{"compound": "single-layer InSe stacked on polar single-layer Al₂Te₃ with the α-In₂Se₃ structure", "system": "1×1 InSe on the octahedral side of a 1×1 polar layer, the latter strained to match with its dipole pointing away from the interface", "method": "rev-vdW-DF2 with spin-orbit coupling", "remark": "not checked against measurements", "VBM energy at 0.22 of the Γ→M path referenced to the vacuum level above [eV]": -5.578, "contribution of layer 1 from the bottom to the valence band maximum [%]": 93, "contribution of layer 2 from the bottom to the valence band maximum [%]": 7, "CBM energy vs. the upper vacuum level (at 0.91 of Γ→M) [eV]": -4.886, "CBM weight on layer 1 from the bottom [%]": 94, "CBM weight on layer 2 from the bottom [%]": 6}
{"compound": "intermediate in the aqueous cleavage of the Si-Br bond of Si(SiH3)3-Br (a cluster model of silicon after a halogen's etch) by HF", "system": "3 further explicit waters, etchant at 1 mol/L, associative path; at this point: adduct", "method": "ωB97M-V/SMD//B3LYP-D4", "Wiberg index of the scissile Si–Br bond to the leaving group": 0.26, "intrinsic atomic orbital (IAO) charge on the Si center [e]": 0.43, "IAO-derived partial atomic charge on the Br being displaced [e]": -0.69, "WBI of the newly formed Si–F bond": 0.45}
{"compound": "reaction O2* → 2 O* on Ir(111) precovered with 1.9 (MeCp) per nm²", "system": "surface cell area 1.61 nm²", "method": "RPBE//rev-vdW-DF2", "energy barrier for the surface reaction from the adsorbed initial state [eV]": 0.11, "reverse activation energy relative to the separately adsorbed products [eV]": 1.98}
{"compound": "O vacancy with added N near the amorphous Al₂O₃/amorphous InGaZnO₄ interface", "system": "6.4 Å into the a-InGaZnO₄ from interface 1", "method": "HISS", "remark": "one site in one model; not checked against measurements", "binding energy of N relative to a free N atom (positive if bound), charge state 0 before and after binding [eV]": 3.17, "N binding energy with EF at the conduction band edge of a-InGaZnO₄ (free-atom reference, positive = bound) [eV]": 4.59}
{"compound": "cyclo[CCH(O)CH₂CH₂CCHCH₂CH₂]* + O* → cyclo[CCH(O)CH₂CH₂CCHCH₂CH]* + OH* on Rh(111)", "method": "r²SCAN+rVV10//rev-vdW-DF2", "remark": "not checked against measurements; the slab's lower magnetic state isn't used", "ΔrE for separately adsorbed species [eV]": -0.15}
{"compound": "SrTiO₃ (perovskite, 8 f.u. cell, 1 Hf in place of Ti)", "system": "stress-free, space group R3", "method": "DD-PBE0 on r²SCAN+rVV10 geometries", "remark": "not checked against measurements", "calculated bandgap energy [eV]": 3.77}
{"compound": "gaseous WCl2(NH2)⁻", "system": "triplet, anion of: amidodichlorotungsten", "method": "ωB97X-D3(BJ)", "remark": "a ground state's spin is unsure", "zero point energy (ZPE) [eV]": 0.724, "lowest harmonic frequency [cm⁻¹]": 79, "highest harmonic frequency [cm⁻¹]": 3604}
{"compound": "m-HfO₂ (space group P21/c) with substitutional Y at 6.25% and Sc at 6.25% of cation sites plus charge-compensating vacancies at 3.12% of O sites", "system": "fully relaxed, single Hf₂₈Y₂Sc₂O₆₂ SQS", "method": "r²SCAN+rVV10", "mean Bader net atomic charge on yttrium [e]": 2.25, "mean Bader net atomic charge on hafnium [e]": 2.72, "mean Bader net atomic charge on scandium [e]": 2.11, "mean Bader net atomic charge on oxygen [e]": -1.37}
{"compound": "the gas-phase reaction [ZrH4]2 → 2 ZrH4", "method": "a collision-limit estimate on ωB97M-V//PBE0-D3(BJ)", "remark": "not checked against measurements", "upper bound on log10(k∞/s⁻¹) at 200 °C": -2.4, "upper bound on log10(k∞/s⁻¹) at 300 °C": 0.9, "upper bound on log10(k∞/s⁻¹) at 400 °C": 3.1}
{"compound": "a-InZnO (In:Zn = 1:5)", "system": "O atom (neighbours Zn at 1.95 Å (which has 3 O), Zn at 2.00 Å (4 O), Zn at 2.02 Å (3 O), Zn at 2.06 Å (4 O); 2.53 Å from the defect) at an O vacancy (charge +1; the missing O was bonded to 1 In and 3 Zn; nearest metals Zn at 1.3 Å, Zn at 1.7 Å, Zn at 2.3 Å, In at 2.6 Å and Zn at 3.3 Å)", "method": "HSE06 on r²SCAN geometries", "remark": "not checked against measurements; a learned potential made the glass; it may ionize in a larger cell; this form is never the stable one in HSE06", "isotropic ¹⁷O hyperfine constant a_iso [MHz]": -74.4, "principal value of A(¹⁷O) with the smallest magnitude [MHz]": -63.1, "¹⁷O hyperfine principal value (intermediate in magnitude) [MHz]": -64.0, "largest-magnitude principal component of the oxygen-17 hyperfine interaction [MHz]": -96.1}
{"compound": "bare Cu(111) surface", "system": "reaction HfI4 → HfI3* + I*, lateral cell area 0.88 nm², under 10 Pa of gas", "method": "transition-state theory on r²SCAN+rVV10", "remark": "this method missed its lab check on sticking probabilities", "Arrhenius activation energy for reaction from the adsorbed state (250 °C) [eV]": 0.20, "log10 of the pre-exponential factor for the reaction from the adsorbed state in s⁻¹ at 250 °C": 12.3, "log10 of the rate constant from the adsorbed state in s⁻¹ at 250 °C": 10.4, "lg(k_rev/s⁻¹), T = 250 °C": 10.9, "log10 of the one-way (forward) rate per site in s⁻¹ at 250 °C, with no reverse reaction": 3.9}
{"compound": "wurtzite-type AlN with indium substituted on 33.3% of the cation sites", "system": "zero external stress, single Al₃₂In₁₆N₄₈ SQS cell, concerted ferroelectric switching via layered hexagonal geometry", "method": "r²SCAN+rVV10", "remark": "this method missed its lab check; real films switch at far lower fields", "intrinsic coercive field for forward switching, from the steepest slope of the energy path [MV/cm]": 36.5, "backward intrinsic coercive field (maximum-slope estimate from the switching path) [MV/cm]": 36.8}
{"compound": "gas-phase bond fission of AsF₃ yielding AsF₂ + F", "method": "r²SCAN-D4//ωB97X-D3(BJ)", "remark": "not checked against measurements", "bond dissociation energy at 0 K [eV]": 4.96}
{"compound": "zincite (ZnO)", "system": "N_{O}-N_{O} complex, net charge -1, electron spin 1/2, roughly Cs local symmetry", "method": "HSE06", "total spin population on the N atoms [electrons]": 0.80, "total spin population on the O atoms [electrons]": 0.07, "total spin population on the Zn atoms [electrons]": 0.13}
{"compound": "a stack of pseudomorphic In0.5Ga0.5P on GaAs(001)", "system": "interface 1", "method": "r2SCAN", "remark": "the alloy is an ordered stand-in; the same calculation in HSE06 missed its lab check", "valence band offset (VBM of GaAs less that of In0.5Ga0.5P) [eV]": 0.31}
{"compound": "bare Pnma-NiSi(010) (shortest cell edge along b)", "system": "O atom (bonded to 2 Si of the surface) of adsorbed atomic O, coverage 0.89 × 10¹⁴ cm⁻²", "method": "r²SCAN ΔSCF on r²SCAN+rVV10 geometries", "remark": "its lab check passed, but had no case like this; the thin slab distorts; the surface is metastable, as it has a lower form; a bond of the surface opens", "binding energy of the O 1s photoemission line (zero at the Fermi level, calibrated using one measured line) [eV]": 530.41}
{"compound": "intermediate of the gas-phase ligand exchange Rh(C2H4)2Cp + AlCl3 → Rh(C2H4)2Cl + AlCpCl2", "system": "singlet, with both the reactant and the product bonds", "method": "PBE0-D3(BJ)//ωB97X-D3(BJ)", "remark": "not checked against measurements", "relative enthalpy at 298 K (vs. separated reactants) [kJ/mol]": -24.4}
{"compound": "one I atom replacing one Al atom 2.9 Å under the Al-terminated (100) face of NiAl", "method": "rev-vdW-DF2", "remark": "this method missed its lab check on pure metals; the clean slab may be magnetic", "E_sub (I from HI(g) − ½H₂(g), Al to Al(s)) [eV]": 4.19}
{"compound": "gaseous GeMeI2", "system": "name: diiodo(methyl)germanium", "method": "r²SCAN-D4//ωB97X-D3(BJ)", "remark": "not checked against measurements; probably a little low, as the bonds to iodine come out too short", "vertical first electron affinity [eV]": 2.08, "VDE of the anion [eV]": 3.30}
{"compound": "gas-phase dissociative electron attachment e⁻ + SbH2(vinyl) → SbH(vinyl)⁻ + H", "method": "B2GP-PLYP-D3(BJ)//ωB97X-D3(BJ)", "remark": "not checked against measurements", "0 K thermochemical threshold energy [eV]": 1.38}
{"compound": "aluminum–nitrogen-vacancy complex, with aluminum on the boron sublattice, in a free-standing hexagonal BN monolayer", "method": "HSE06", "remark": "such sites, shapes and spins missed their lab check", "spin magnetic moment per supercell, charge state +1 [μB]": 0.0, "distance from Al to the nearest N atom, charge state q = +1 [Å]": 1.74, "spin magnetic moment per supercell, charge state 0 [μB]": 1, "distance from Al to the nearest N atom, charge state q = 0 [Å]": 1.79, "Bader net charge on aluminum in charge state 0 [e]": 2.28, "spin magnetic moment per supercell, charge state -1 [μB]": 0.0}
{"compound": "SiO2 on the polar faces of 4H-SiC (model 4)", "system": "O atom (bonded to 2 Si at 1.64 Å with an angle of 131°; 3.1 Å from the defect's centre; 0.9 Å into the amorphous SiO2 from the interface at the Si face (0001) of 4H-SiC) at a regular C-C bond with added H (charge 0; spin moment 1 μB; 1.0 Å into the 4H-SiC from the interface at the Si face (0001) of 4H-SiC) in a stack", "method": "HSE06", "remark": "one small model of the interface; the passivant doesn't stay bonded at the defect; the named bond stays whole, and another breaks", "ground-state intrinsic atomic orbital charge q_IAO of O [e]": -0.91}
{"compound": "the gas-phase reaction MnF2 → MnF + F", "method": "a collision-limit estimate on ωB97M-V//PBE0-D3(BJ)", "remark": "not checked against measurements", "upper bound on log10(k∞/s⁻¹) at 200 °C": -42.9, "upper bound on log10(k∞/s⁻¹) at 300 °C": -32.5, "upper bound on log10(k∞/s⁻¹) at 400 °C": -25.2}
{"compound": "gas-phase dissociative electron attachment e⁻ + ZrMeF2 → ZrF2 + CH3⁻", "method": "CCSD(T)//ωB97X-D3(BJ)", "remark": "not checked against measurements; a ground state's spin is unsure", "0 K thermochemical threshold energy [eV]": 3.17}
{"compound": "zinc- and tantalum-codoped wurtzite AlN, with 33.3% and 16.7% of cation sites occupied, respectively", "system": "zero pressure, one Al₂₄Zn₁₆Ta₈N₄₈ SQS, single-domain state", "method": "HSE06", "remark": "not checked against measurements; linear only in small strains", "e33 [C/m²]": 2.28, "e31 [C/m²]": -0.42, "e15 [C/m²]": -0.17, "effective piezoelectric stress coefficient e31,f of a clamped film [C/m²]": -1.58}
{"compound": "reaction in which HF₂⁻, accompanied by NH₄⁺, splits the Si–N bond of the silicon nitride model fragment Si(OH)₃-N(SiH₃)₂ in an aqueous medium", "system": "associative route in 1 M pre-associated etchant with 3 extra explicit solvent waters", "method": "ωB97M-V/SMD//B3LYP-D4", "remark": "this method missed its lab check; ωB97M-V's Si-N barriers are far below those from measured etch rates", "electronic part (gas phase) of the Gibbs activation barrier at 25 °C [kJ/mol]": 11.7, "implicit solvation term in ΔG‡ (25 °C) [kJ/mol]": -20.8, "zero-point energy contribution to the Gibbs free energy of activation at 25 °C [kJ/mol]": 14.7, "thermal enthalpy part of the Gibbs energy barrier at 25 °C [kJ/mol]": -1.3, "−TΔS contribution to ΔG‡ at 25 °C [kJ/mol]": 58.4}
{"compound": "diamond cubic Si", "system": "Cᵢ-Nᵢ complex, in the q = -1 charge state", "method": "r2SCAN", "remark": "such values missed their lab check; one k-point can split like atoms by about 0.3 eV; the frozen core may make Si's shifts 10 to 20% too large", "initial-state Si 2p core-level shift (CLS) in binding energy vs. pristine bulk, mean over 2 atoms 1.2 Å from the defect centre [eV]": -0.48, "initial-state Si 2p core-level binding-energy shift relative to the perfect crystal (single atom 3.0 Å from the defect center, lower value of the 2 inequivalent sites at that distance) [eV]": -0.68, "Si 2p BE(defective) − BE(pristine), initial state only, single atom, higher-valued of 2 kinds of site at 3.0 Å from the defect centre [eV]": -0.04, "initial-state Si 2p core-level shift (CLS) in binding energy vs. pristine bulk, mean over 4 atoms 3.1 Å from the defect centre [eV]": -0.60, "initial-state Si 2p core-level shift (CLS) in binding energy vs. pristine bulk, mean over 2 atoms 4.1 Å from the defect centre [eV]": -0.34, "Si 2p BE(defective) − BE(pristine), initial state only, 2-atom mean for the lower-valued of 2 kinds of site at 4.2 Å from the defect centre [eV]": -0.52}
{"compound": "4H-SiC", "space_group": "P6₃mc", "system": "V_{C}-V_{Si} complex, 4H polytype, charge -1, spin 1/2, on the quasi-cubic site of C and the quasi-cubic site of Si, about Cs symmetry, nucleus: C with 3 Si at 1.78 to 1.81 Å, 3.31 Å from the atom with the most spin, mean of 2 alike", "method": "r²SCAN on HSE06 geometries", "remark": "in a test radical the isotropic part was over 25% off the all-electron value", "carbon-13 contact hyperfine coupling [MHz]": 30.2, "¹³C anisotropic hyperfine parameter b (A∥ = a + 2b) [MHz]": 9.41}
{"compound": "a-Si₃N₄ surface bearing 4.3 NH₂ groups and 4.3 NH groups per nm²", "system": "Si3H8 adsorbed, 1.16 nm² supercell", "method": "optB88-vdW//r²SCAN+rVV10", "remark": "not checked against measurements; one patch of a glass that a learned potential made; the slab has a lower form", "molecular E_ads, negative for exothermic adsorption [eV]": -0.70}
{"compound": "amorphous Ga-Zn oxide (Ga:Zn = 5:1)", "system": "O atom (bonded to 2 Ga and 2 Zn; 3.20 Å from the defect) at an O vacancy holding two H (charge +2; as one H on metal and a hydroxyl; the missing O was bonded to 2 Ga and 2 Zn; nearest metals Ga at 1.8 Å, Zn at 2.2 Å, Ga at 2.3 Å, Zn at 2.5 Å and Ga at 3.2 Å)", "method": "HSE06 on r²SCAN geometries", "remark": "such values missed their lab check; a learned potential made the glass", "¹⁷O NMR quadrupolar coupling parameter C_Q [MHz]": -2.84}
{"compound": "simulation model 2 of a non-crystalline SiO₂ layer over non-crystalline InGaZnO₄", "system": "Ga atom (bonded to 5 O at 1.87 to 2.02 Å; 1.1 Å into the amorphous InGaZnO4 from the interface) in a stack", "method": "HSE06 ΔSCF", "remark": "atoms' shifts narrowly missed their lab check; one small model of the interface", "Ga 2p chemical shift from the average binding energy in the bulk-like region of the amorphous InGaZnO₄ [eV]": 0.00}
{"compound": "alpha-quartz SiO2", "space_group": "P3221", "system": "F on O's site next to a vacancy of O, charge +1, atom: Si with 2 O at 1.59 to 1.60 Å, 1 F at 1.83 Å and 1 Si at 2.43 Å, 1.1 Å from the defect", "method": "PBEsol ΔSCF on r²SCAN geometries", "remark": "such values missed their lab check; the frozen core may make Si's shifts 10 to 20% too large", "Si 2p core-level shift relative to the perfect crystal [eV]": 1.44}